DFT results

crystal	case	functional	remark	zinc-67 quadrupolar coupling C_Q [MHz]	asymmetry parameter of the nuclear quadrupole interaction
low-density amorphous InGaZnO4 (5.53 g/cm³)	Zn atom (neighbours O at 1.92, 1.92, 1.92 and 2.27 Å; nearest metal Ga at 3.09 Å; 2.8 Å from the defect) at interstitial H (charge +1; as a hydroxyl; nearest metals In at 2.6 Å, In at 2.6 Å, Zn at 2.8 Å, Ga at 3.0 Å and Ga at 3.0 Å)	LAK on r2SCAN geometries	such values missed their lab check; a learned potential made the glass	33.2	0.20